wurtzite AlN (P63mc), Pt on Al's site, charge 0, spin 3/2, about C3v symmetry, nucleus: Pt with 4 N at 2.09 to 2.10 Å, part of the defect and with the most spin / HSE (remark: transition-metal guests' couplings missed their lab check; much of the isotropic part may be the PAW potential's error; the orbital term is left out, and may be large) / principal ¹⁹⁵Pt hyperfine value (smallest in size) -935 MHz / principal ¹⁹⁵Pt hyperfine value (middle in size) -935 MHz / principal ¹⁹⁵Pt hyperfine value (largest in size) -954 MHz / core-polarization part of the isotropic ¹⁹⁵Pt hyperfine coupling -855 MHz